First-principles data

Crystal & Space group & Functional & B0 [GPa] \\
\hline
trigonal Ga11AlO18 & P3 & DFT (r2SCAN) & 237 \\
orthorhombic Ba2ZnNiO5 & Imma & r²SCAN+U & 96 \\
orthorhombic ScSi & Pnma & DFT (r2SCAN) & 107 \\
tetragonal Ni2RhAu2Zn3Al & I4mm & DFT (r2SCAN) & 166 \\
hexagonal TiV2ZnC2 & P63/mmc & DFT (r2SCAN) & 183 \\
cubic ordered Zr0.5Ti0.5Co & Fm-3m & DFT (r2SCAN) & 143 \\
AlTaO4 & P2/c & DFT (r2SCAN) & 231 \\
rhombohedral LuAl23B48 & R-3m & DFT (r2SCAN) & 192 \\